Calculated properties

amorphous SiO2 with 4.1 OH per nm², band of the C-C stretch of CH3 bonded to C (mixed with the N-C stretch of CH3 bonded to N; one mode per cell) at the reacting site before the step O-H* + O-Hf(NEtMe)3* → (O)2Hf(NEtMe)2* + HNEtMe (earlier: Hf(NEtMe)4 binds at O-H and loses NEtMe as HNEtMe), 1.5 nm² cell by rev-vdW-DF2 (remark: not checked against measurements; one small patch, and a learned potential made the glass) => infrared intensity (per cell, field normal to the surface) 3.4 km/mol
clean 2×1-reconstructed Si(001) surface, band of the rock of SiH3 bonded to Si (the lower in wavenumber of 2 such; one mode per cell) at the reacting site after the step Si2H6(g) → Si2H5* + H* (at the two atoms of one dimer (bare Si and bare C)), cell area 2.4 nm² by r²SCAN+rVV10 (remark: not checked against measurements; this method's intensities are noisy on Si and Ge, and weak ones by twofold or more; the product may have lower forms) => infrared intensity (per cell, field normal to the surface) 8.1 km/mol